Q: What does HSE06 hybrid DFT give for V_C near the interface of SiO$_{2}$ on the 4H polytype of SiC, (11$\bar{2}$0) face (4-fold Si-coordinated site in 4H-SiC, 5.3 Å away from interface 1) (remark: one site in one model; a metastable level; this method missed its lab check)?
A: The vertical level above valence band of 4H-SiC (charge 0 to -1) is 3.32 eV, the relaxation energy after the vertical transition (charge 0 to -1) is 0.50 eV, the vertical level above valence band of 4H-SiC (charge -1 to 0) is 2.23 eV, the relaxation energy after the vertical transition (charge -1 to 0) is 0.59 eV and the mass-weighted displacement ΔQ between the charge states (0/-1) is 2.3 amu^½ Å.